DFT results

Q: What does PET-OMAD-S (machine-learned potential) give for trigonal ordered Sc₀.₅Al₀.₅N [P3̄m1] (remark: without LO-TO splitting)?
A: The highest zone-center phonon is 738 cm-1.

Q: What does HSE06@PBE give for tetragonal ordered Hf₀.₅Zr₀.₅O₂ [P4̄m2] ([001] axis strained uniaxially by +1.6%)?
A: The theoretical smallest direct gap is 6.381 eV.